Computed values

PBEsol ΔSCF on r²SCAN+rVV10 geometries gives a surface W atom (bonded to 10 W, and to O of the adsorbate; 0.1 Å above the adsorbate-free surface's top heavy atom; one of 6 alike) beside intact adsorbed RuO4 on bare W(110) (coverage 0.88 per nm²) (remark: its lab check passed, but had no case like this; partly dissociated, with a bond stretched by over 18%; at best metastable, as a reacted form is lower) a W 4f7/2 core-level binding energy (CLBE, Fermi-level reference, aligned to one measured peak) of 31.40 eV and a W 4f7/2 binding energy shift relative to the substrate peak of 0.01 eV.